{"compound": "MgO(111) (hydroxylated, initial bridging OH: 13.1 nm⁻², HF adsorbed: 1.1 nm⁻²)", "system": "reaction HF(g) → HF(surface, split or whole), lateral cell area of 0.92 nm²", "method": "rev-vdW-DF2//r2SCAN+rVV10", "remark": "not checked against measurements; a rebuilt layer, which a real surface needn't reach", "mean ΔE_rxn from zero up to this coverage [eV]": -1.48}
{"compound": "(101) surface of α-cristobalite SiO2 with a single-silanol density of 4.9 nm⁻²", "system": "Hf atom (in Cl3H2HfO3Si; bonded to O and 3 Cl, and to O of the surface) of the adsorbed product of the step Si-O-H* + HfCl4 → Si-O-HfCl3* + HCl (earlier: SiCl4 binds at O-H and loses Cl as HCl, then H2O replaces the grafted group's Cl with OH, releasing HCl (three times)), adsorption density 0.61 nm⁻²", "method": "HSE06 ΔSCF on r2SCAN+rVV10 geometries", "remark": "not checked against measurements; the product may have lower forms; less sure for a transition metal in a compound", "Hf 4f7/2 binding energy shift relative to Hf bonded to 4 Cl in gas-phase HfCl4 [eV]": -1.21}
{"compound": "BaRhIn2", "space_group": "Cmcm", "system": "axes a < c < b", "method": "DFT-r2SCAN", "a [Å]": 4.525, "b-axis length [Å]": 11.524, "unit cell dimension c [Å]": 8.029}
{"compound": "Si(100)-(2×1), with one NH2 and one H on each dimer, and every NH2 on the same side of the row", "system": "recoil ejection of SiH from the surface, one run with SiH recoiling as a unit at an initial 9.659 eV along the outward normal, bound to the surface by 3 Si–Si bonds, its Si starting 2.28 Å below the uppermost atom, 1.18 nm² supercell at 0 K", "method": "r2SCAN molecular dynamics", "largest slab-atom displacement at the moment the ejected SiH comes clear [Å]": 2.24}
{"compound": "cadmium(II) telluride (CdTe)", "space_group": "F-43m", "system": "substitutional Cl on the Te site at the (111) intrinsic stacking fault, q = +1", "method": "PBEsol on r2SCAN geometries", "remark": "not checked against measurements", "dopant segregation energy at the site closest to the fault plane, taken from the side of the polar fault with the lower dopant energy, negative values meaning segregation is favored [eV]": -0.010, "dopant segregation energy at the most favorable site near the fault, taken from the side of the polar fault with the lower dopant energy, negative values meaning segregation is favored [eV]": -0.012}
{"compound": "H2Se on an a-Al2O3 surface with an OH density of 7.2 nm⁻²", "system": "non-dissociative adsorption, θ = 0.90 nm⁻²", "method": "ωB97M-V//r2SCAN+rVV10", "remark": "not checked against measurements; one small patch, and a learned potential made the glass; the surface is metastable, as it has a lower form", "ΔE_ads (negative means binding) [eV]": -0.48}
{"compound": "Bi-doped SiGe (F-43m, 8.7×10²⁰ cm⁻³, 3.7% of Si sites substituted)", "system": "chemically ordered alloy, periodic neutral impurities, r2SCAN lattice of the undoped host, spin-orbit coupling neglected", "method": "TASK on r2SCAN geometries", "remark": "not checked against measurements; the Fermi level is uncertain", "E_F relative to the CB edge [eV]": 0.279}
{"compound": "second intermediate in the aqueous cleavage of the Si-N bond of SiF3-NHSiH3 (a cluster model of silicon nitride) by HF2⁻ with NH4⁺", "system": "3 further explicit waters, etchant at 1 mol/L, its parts already together, associative path; at this point: adduct", "method": "ωB97M-V/SMD//B3LYP-D4", "bond order (Wiberg) of the Si–N linkage to the departing fragment": 0.57, "IAO-derived charge of the silicon center [e]": 2.05, "IAO partial charge of the leaving nitrogen atom [e]": -1.00}
{"compound": "electron-impact fragmentation of GeOF2 gas into the cation GeOF⁺ and the atomic anion F⁻", "method": "B2GP-PLYP-D3(BJ)//ωB97X-D3(BJ)", "remark": "not checked against measurements", "thermochemical threshold at 0 K [eV]": 11.36}
{"compound": "Zn in place of one W atom 1.5 Å below the W(100) surface", "method": "BEEF-vdW on rescaled rev-vdW-DF2 geometries", "remark": "the same calculation in rev-vdW-DF2 missed its lab check on pure metals", "substitution energy E_sub (Zn on the W site, elemental solid reference states) [eV]": 1.33, "segregation energy relative to the equivalent site 4.6 Å below the surface (negative if this site is favored) [eV]": -0.16}
{"compound": "reaction TaCp(CO)* → Ta(Cp)* + CO* on N-terminated ε-TaN(10-11)", "method": "RPBE//rev-vdW-DF2", "remark": "this method puts whole depositions too far uphill", "reaction energy for separately adsorbed reactants and products [eV]": 1.13}
{"compound": "bare Mo(110)", "system": "reaction MoO2Cl2 → MoOCl2* + O* at a full inhibitor layer of aniline (bound by aniline → C6H6N* + ½ H2; 2.6 per nm²), 1.54 nm² cell", "method": "r2SCAN+rVV10", "remark": "not checked against measurements; the inhibitors move aside, over an unknown barrier", "ΔE_TS (vs. separated reactants) [eV]": -1.02, "transition-state energy difference between the inhibited and uninhibited surfaces (inhibited − uninhibited, each at its best site) [eV]": 4.14, "ΔE_r for forming the adsorbed products from the non-interacting reactants [eV]": -1.22}